DFT results

formula & system & functional & remark & share of the conduction band edge on Nb [%] & spin splitting of the conduction band edge (minority minus majority) [eV] \\
\hline
Nb_Ga-doped α-Ga2O3 (R-3c) at 6.25% Ga-site occupancy (2.6×10^21 cm^-3) & non-SOC calculation, ordered array of neutral impurities, host at its undoped r2SCAN lattice constants & DFT-r2SCAN & not checked against measurements; dopant states pin the Fermi level, so the carrier count is an estimate & 0.8 & 0.038 \\